Simulation summary

| Crystal | Symmetry | Theory | Result |
|---|---|---|---|
| MgCr2F12 | P-1 | r2SCAN+U+rVV10 | exfoliation energy normalised by in-plane area 14.0 meV/Å^2; exfoliation energy E_exf 19 meV atom⁻¹; single-layer ionization energy (IE) 9.20 eV; electron affinity (EA) of a single layer 8.37 eV |
| UB2O6 | C2/c | r2SCAN+rVV10 | exfoliation energy normalised by in-plane area 24.9 meV/Å^2; exfoliation energy E_exf 72 meV atom⁻¹; single-layer ionization energy (IE) 8.24 eV |
| U2O3Br4 | C2/m | r2SCAN+rVV10 | exfoliation energy normalised by in-plane area 11.3 meV/Å^2; exfoliation energy E_exf 39 meV atom⁻¹; single-layer ionization energy (IE) 7.12 eV |
| Ni2FeTe3 | P2_1/m | r2SCAN+rVV10 | exfoliation energy normalised by in-plane area 26.1 meV/Å^2; exfoliation energy E_exf 83 meV atom⁻¹; density of states D(EF) of the free-standing layer 0.41 per eV per atom; work function of the layer 4.68 eV; M_tot (monolayer) 2.85 μB per formula unit |
| GaSe | P63/mmc | r2SCAN+rVV10 | exfoliation energy normalised by in-plane area 15.0 meV/Å^2; exfoliation energy E_exf 46 meV atom⁻¹; single-layer ionization energy (IE) 6.07 eV; electron affinity (EA) of a single layer 3.52 eV |
| BaZnSn2F8 | P-1 | r2SCAN+rVV10 | exfoliation energy normalised by in-plane area 29.4 meV/Å^2; exfoliation energy E_exf 75 meV atom⁻¹; exfoliation energy without layer relaxation 45.5 meV/Å^2 |
| CaMgSbI | R-3m | r2SCAN+rVV10 | exfoliation energy normalised by in-plane area 11.0 meV/Å^2; exfoliation energy E_exf 25 meV atom⁻¹; single-layer ionization energy (IE) 5.44 eV |
| P | P-3m1 | r2SCAN+rVV10 | exfoliation energy normalised by in-plane area 15.4 meV/Å^2; exfoliation energy E_exf 71 meV atom⁻¹; single-layer ionization energy (IE) 6.42 eV; electron affinity (EA) of a single layer 4.26 eV |
| GaGeSbSe | P3m1 | r2SCAN+rVV10 | exfoliation energy normalised by in-plane area 15.5 meV/Å^2; exfoliation energy E_exf 52 meV atom⁻¹; E_exf (lower-energy stacking) 16.0 meV/Å^2; vacuum level difference between the two sides of the monolayer 0.07 eV |
| CuCoMnTe3 | P2_1/m | r2SCAN+rVV10 | exfoliation energy normalised by in-plane area 21.1 meV/Å^2; exfoliation energy E_exf 73 meV atom⁻¹; density of states D(EF) of the free-standing layer 0.29 per eV per atom; work function of the layer 4.90 eV; M_tot (monolayer) 1.63 μB per formula unit |
| TaOF3 | Cmcm | r2SCAN+rVV10 | exfoliation energy normalised by in-plane area 28.0 meV/Å^2; exfoliation energy E_exf 87 meV atom⁻¹; single-layer ionization energy (IE) 10.19 eV; electron affinity (EA) of a single layer 6.29 eV |
| HgBiSb | I4mm | r2SCAN+rVV10 | exfoliation energy normalised by in-plane area 46.7 meV/Å^2; exfoliation energy E_exf 156 meV atom⁻¹; E_exf (lower-energy stacking) 50.8 meV/Å^2; density of states D(EF) of the free-standing layer 0.51 per eV per atom; vacuum level difference between the two sides of the monolayer 0.24 eV |
| Al2Si4O11 | P-1 | r2SCAN+rVV10 | exfoliation energy normalised by in-plane area 14.9 meV/Å^2; exfoliation energy E_exf 21 meV atom⁻¹; single-layer ionization energy (IE) 7.27 eV; electron affinity (EA) of a single layer 2.20 eV; layer thickness z_max − z_min from atomic coordinates 6.79 Å |
| TiBi | P4/nmm | r2SCAN+rVV10 | exfoliation energy normalised by in-plane area 28.1 meV/Å^2; exfoliation energy E_exf 87 meV atom⁻¹; density of states D(EF) of the free-standing layer 0.65 per eV per atom; work function of the layer 4.43 eV; layer thickness z_max − z_min from atomic coordinates 4.51 Å |
| LaMgGeBr | R-3m | r2SCAN+rVV10 | exfoliation energy normalised by in-plane area 12.8 meV/Å^2; exfoliation energy E_exf 28 meV atom⁻¹; single-layer ionization energy (IE) 4.90 eV; electron affinity (EA) of a single layer 3.72 eV |
| C4H2O4Pb | P2_1/c | r2SCAN+rVV10 | exfoliation energy normalised by in-plane area 20.1 meV/Å^2; exfoliation energy E_exf 26 meV atom⁻¹; single-layer ionization energy (IE) 6.27 eV; electron affinity (EA) of a single layer 2.65 eV |